Simulation summary

crystal & system & functional & remark & result \\
\hline
TiN(111):NH (one NH in each N site of the next layer to grow) & reaction N-H* + Ru(dmbd)(CO)3 → N-Ru(CO)3(dmbd·H)* (Ru(dmbd)(CO)3 = tricarbonyl(2,3-dimethylbutadiene)ruthenium), A = 0.93 nm², P = 10 Pa & transition-state theory on rev-vdW-DF2//r2SCAN+rVV10 & this method missed its lab check on sticking probabilities; a structure isn't fully relaxed; crowded by its periodic images; the path was followed in a higher electronic state; the product can fall back, so it assumes a further step that takes 1 s; with estimated vibrations & log10 of the net rate per site in s⁻¹ at 150 °C, for this reaction in the absence of competing ones -22.5; log10 of the net rate per site in s⁻¹ at 250 °C, for this reaction in the absence of competing ones -20.7; log10 of the net rate per site in s⁻¹ at 350 °C, for this reaction in the absence of competing ones -19.4; log10 of the net rate per site in s⁻¹ at 450 °C, for this reaction in the absence of competing ones -18.5 \\
amorphous HfO2 with 6.7 OH per nm² & reaction HfCl4 → HfCl3* + Cl* at a full inhibitor layer of FC6H4NH2 (bound by FC6H4NH2 + OH* → C6H5NF* + H2O; 3.3 per nm²), 1.19 nm² cell & optB88-vdW//r2SCAN+rVV10 & not checked against measurements; one patch of a glass that a learned potential made; the top may be a constrained point on the way into the layer; the top of the way in, as none of the reaction's own was located & apparent activation energy relative to the separated reactants 0.16 eV; ΔE_TS = E_TS(with inhibitor) − E_TS(without inhibitor), best site on each surface 2.16 eV \\
(2×2)-O/Ru(0001) with 1/4 ML of O at hcp sites & tricarbonyl(trimethylenemethane)ruthenium adsorbed on a full inhibitor layer of (dimethylamino)trimethylsilane (bound by SiMe3(NMe2) → SiC3H9* + C2H6N*; 1.1 per nm²), less one molecule per cell,, in-plane cell area 1.76 nm² & r2SCAN+rVV10 & not checked against measurements & ΔE_ads for the molecularly adsorbed state (negative = stable) -3.03 eV \\
clean (110) facet of W & tris(dimethylamino)silane adsorbed on a full inhibitor layer of butanethiol (bound by BuSH → C4H9S* + ½ H2; 6.1 per nm²), less one molecule per cell,, in-plane cell area 1.48 nm² & optB88-vdW//r2SCAN+rVV10 & not checked against measurements; the reference layer relaxed to a lower form & ΔE_ads for the molecularly adsorbed state (negative = stable) -0.76 eV \\
clean (111) facet of Cu & reaction C12H28NSi* → CH2* + C11H26NSi* at a full inhibitor layer of (dimethylamino)dimethyl(octyl)silane (bound by SiMe2(nOct)(NMe2) → SiC12H28N* + ½ H2; 1.3 per nm²), in-plane cell area 1.48 nm² & transition-state theory on rev-vdW-DF2//r2SCAN+rVV10 & r2SCAN+rVV10 missed its lab check on layers' densities and losses; counts from a higher form of the layer; no saddle was found; with estimated vibrations & log10(forward TOF / s⁻¹) at 250 °C, without the back reaction -0.7 \\
amorphous Al2O3 with 7.2 OH per nm², carrying the product of O-H* + MoCp2H2 → O-MoH2(C5H5)* + CpH & reaction MoH2(C5H5)* + H2 → MoH3(C5H5)* + H* (with that H on an atom that held the fragment), 1.11 nm² cell & HSE06-D3(BJ)//r2SCAN+rVV10 & not checked against measurements; one patch of a glass that a learned potential made; the slab has a lower form & activation energy from the adsorbed state 1.07 eV; apparent activation energy relative to the separated reactants 0.94 eV; energy change of reaction from isolated reactants to adsorbed products 0.37 eV \\
α-cristobalite SiO2(101) with 4.9 single silanols per nm² & reaction O-H* + HfCp(NMe2)3 → O-Hf(C5H5)(NMe2)2* + HNMe2 (HfCp(NMe2)3 = (cyclopentadienyl)tris(dimethylamido)hafnium), 1.63 nm² cell, gas at 10 Pa & transition-state theory on r2SCAN+rVV10 & this method missed its lab check on sticking probabilities; a lower path may exist & Arrhenius parameter E_a for the rate constant from the adsorbed state at 250 °C 0.06 eV; log10(k/s⁻¹) from the adsorbed state at 250 °C 12.2; log10 of the reverse rate constant in s⁻¹ at 250 °C 4.6; log10 of the fraction of impinging molecules that react at 250 °C 0.0 \\
clean (110) facet of Mo & reaction MoCl5 → MoCl4* + Cl* at a full inhibitor layer of benzenethiol (bound by PhSH → C6H5S* + ½ H2; 2.0 per nm²), less one molecule per cell,, in-plane cell area 1.54 nm² & optB88-vdW//r2SCAN+rVV10 & not checked against measurements & apparent activation energy relative to the separated reactants -6.36 eV; energy change of reaction from isolated reactants to adsorbed products -6.52 eV \\
clean (0001) facet of Co & reaction HfCp2Cl2 → Hf(C5H5)2Cl* + Cl* (HfCp2Cl2 = dichlorobis(cyclopentadienyl)hafnium), in-plane cell area 0.84 nm² & rev-vdW-DF2//r2SCAN+rVV10 & r2SCAN+rVV10 missed its lab check on barriers; a higher saddle may lie on the way; crowded by its periodic images & apparent activation energy relative to the separated reactants -1.59 eV \\
clean (111) facet of Pt & reaction C5H4N* + H2 → pyridine + H* at a full inhibitor layer of pyridine (bound by pyridine → C5H4N* + ½ H2; 4.2 per nm²), A = 1.67 nm², P = 10 Pa & transition-state theory on r2SCAN+rVV10 & this method missed its lab check on layers' densities and losses; the loss may only thin the layer & log10 of the net rate per site in s⁻¹ at 150 °C, for this reaction in the absence of competing ones -2.0; log10 of the net rate per site in s⁻¹ at 250 °C, for this reaction in the absence of competing ones -0.5; log10 of the net rate per site in s⁻¹ at 350 °C, for this reaction in the absence of competing ones 0.2; log10 of the net rate per site in s⁻¹ at 450 °C, for this reaction in the absence of competing ones 0.7 \\
model native oxide of W: a-WO₃, 4.1 OH nm⁻² & reaction C5H13O3Si* + H2O → C5H14O3Si + OH* at a full inhibitor layer of trimethoxy(propyl)silane (bound by Si(nPr)(OMe)3 + H* → SiC5H13O2* + CH4O; 2.0 per nm²), in-plane cell area 1.46 nm² & r2SCAN+rVV10 & one patch of a glass that a learned potential made & interatomic distance across the newly formed O–W bond in the relaxed product 1.87 Å \\
amorphous Si3N4 with 4.3 NH2 and 4.3 NH per nm² & bis(ethylcyclopentadienyl)ruthenium adsorbed on a full inhibitor layer of octylphosphonic acid (bound by OctPO3H2 + NH2* → PC8H18O3* + NH3; 4.3 per nm²), less one molecule per cell,, 1.16 nm² cell & transition-state theory on r2SCAN+rVV10 & not checked against measurements; one patch of a glass that a learned potential made; the reference layer relaxed to a lower form; the slab has a lower form; with estimated vibrations & common logarithm of k_des in s⁻¹ for the molecularly adsorbed species leaving intact at 150 °C 12.4 \\
disordered RuO₂/Ru(0001) with 3.8 OH nm⁻², a stand-in for ruthenium's native oxide & reaction O-H* + Ru(EtCp)2 → O-Ru(EtCp)* + EtCpH (Ru(EtCp)2 = bis(ethylcyclopentadienyl)ruthenium) at a full inhibitor layer of aniline (bound by aniline + OH* → C6H6N* + H2O; 3.8 per nm²), less one molecule per cell,, A = 1.57 nm², P = 10 Pa & transition-state theory on optB88-vdW//r2SCAN+rVV10 & not checked against measurements; its electronic state is in doubt; one patch of a glass that a learned potential made; with estimated vibrations & log10(k/s⁻¹) from the adsorbed state at 250 °C -8.5 \\
hydroxylated wurtzite ZnO(0001) (5.6 bridging OH/nm²) & reaction O-H* + HfCl4 → O-HfCl3* + HCl at a full inhibitor layer of aniline (bound by aniline + OH* → C6H6N* + H2O; 4.9 per nm²), A = 1.44 nm², P = 10 Pa & transition-state theory on r2SCAN+rVV10 & not checked against measurements; a higher saddle may lie on the way; from a constrained structure, not a true saddle; the polar slab has an unscreened field; with estimated vibrations & log10 of the pre-exponential factor for the reaction from the adsorbed state in s⁻¹ at 250 °C 11.6 \\
hydroxylated (1̄11) surface of monoclinic ZrO₂, with 4.5 bridging OH groups per nm² & reaction MoCl5 → MoCl4* + Cl* at a full inhibitor layer of butanal (bound by butanal + H* → C4H9O*; 3.0 per nm²), less one molecule per cell,, A = 1.33 nm², P = 10 Pa & transition-state theory on optB88-vdW//r2SCAN+rVV10 & not checked against measurements; an unconfirmed saddle; in the adsorbed product the ligand only bridges to the surface; other bonds change too; the true top may be higher; with estimated vibrations & log10 of the reverse rate constant in s⁻¹ at 400 °C 8.6 \\
Si₀.₅Ge₀.₅(100) surface with each dimer's Si bearing OH and its Ge bearing H, on alternate sides of the dimer row & reaction MoF6 → MoF6* (in which the surface's Si-Ge bond parts), A = 1.22 nm², P = 10 Pa & transition-state theory on HSE06-D3(BJ)//r2SCAN+rVV10 & r2SCAN+rVV10 missed its lab check on sticking probabilities; a spin crossing wasn't calculated; its electronic state is in doubt; one random arrangement of the alloy; the path was followed in a higher electronic state; with estimated vibrations & log10 of the fraction of impinging molecules that react at 250 °C 0.0 \\